DFT results

Crystal & Symmetry & Case & Functional & Remark & Result \\
\hline
triclinic FInO3Se & #2 & - & PBEsol & - & cell volume per atom 14.0 Å³/atom \\
triclinic sodium orthotitanate & #2 & - & evGW@r2SCAN & - & theoretical width of the largest electronic gap close to EF 6.135 eV; theoretical ε(lowest unoccupied) − ε(highest occupied) 6.135 eV \\
YNi2SiP & I4mm & (100) surface, 3.9 Å film & vdW-DF-cx & - & specific surface energy 2.12 J/m^2 \\
Sr3PdCu & - & (010) film, about 8 Å thick (on the ordered crystal's own axes), with Ba for the outermost Sr & MS-PBEl & - & WF 2.21 eV \\
orthorhombic S4Se4TaW3 & #44 & neutral Se_S (next to 1 Ta and 2 W), relative to the pure elements, supercell of 24 atoms & PET-OMat-S (machine-learned potential) & doubtful: it includes the strain energy of another functional's geometry & formation energy 0.49 eV \\
tetragonal Fe2Ge2Th & #139 & Si_Ge, 1 out of 10 & OFR2 & doubtful: it includes the strain energy of another functional's geometry & substitution energy E_sub -0.52 eV \\
monoclinic S4Sb6Te5 & #12 & nanosheet, 2 monolayers & MS-B86bl & - & theoretical band gap 0.57 eV \\
monoclinic Ag5La3Zn6 & #12 & neutral V_Zn (8-fold site), relative to the pure elements, supercell of 28 atoms & HSE06 & doubtful: it includes the strain energy of another functional's geometry & formation energy 1.21 eV \\